First-principles data

| formula | symmetry | system | method | result |
|---|---|---|---|---|
| Sr2PdNi3Ge4 | C222 | - | v2-sregTM | electronic DOS in a window of about ±0.4 eV centered on the Fermi energy 0.581 states/eV per atom |
| BaCaPtAl | R3m, no. 160 | - | PBEsol | electronic DOS in a window of about ±0.4 eV centered on the Fermi energy 0.897 states/eV per atom |
| Nb₄CoAs | P4/mcc, no. 124 | - | r2SCAN+rVV10 | electronic DOS in a window of about ±0.4 eV centered on the Fermi energy 0.737 states/eV per atom |
| B2 VRu | Pm-3m | In substituting for V, 25% In | TASK | electronic DOS in a window of about ±0.4 eV centered on the Fermi energy 0.687 states/eV per atom; spin polarisation in the vicinity of the Fermi level 70.38 %; M_tot per cell 2.248 Bohr magnetons; largest on-site spin moment 1.328 Bohr magnetons |